compound & space group & system & functional & remark & result \\
\hline
monoclinic BaTaNb₂O₆ & Cm, #8 & - & DFT (PBEsol) & - & heat of formation -2.35 eV/atom \\
orthorhombic ordered Ge₁.₅Si₁.₅N₄ & Imm2, #44 & uniaxially strained by +0.75% along [100] & PBE0@PBE & - & computed band gap 3.93 eV \\
IrPt2NiSi4 & Pm & +3% biaxial strain in the (100) plane & DFT (PBEsol) & - & volume per atom 14.5 Å^3/atom \\
orthorhombic ordered LuTa₀.₅Nb₀.₅O₄ & Immm, #71 & +2.4% axial strain along [001] at fixed cross-section & DFT (r2SCAN) & - & computed lowest direct band-gap energy E_dir 2.836 eV \\
BaMnSb2 & I4/mmm & +3.6% shear strain between [110] and [001] & DFT (PBE) & not the ground state & net magnetization 1.02 Bohr magnetons per atom \\
trigonal Sc₂InN₃ & P3̄m1, #164 & - & DFT (PBE) & - & volume per atom 12.0 Å^3/atom \\
chalcopyrite CuGaSe₂ & I4̄2d, #122 & under 6 GPa pressure & DFT (PBEsol) & - & ΔV/V0 -6.785 % \\
monoclinic Ti₇NiSi₈ & Pm, #6 & - & DFT-LDA & doubtful: it includes the strain energy of another functional's geometry & heat of formation -0.71 eV/atom \\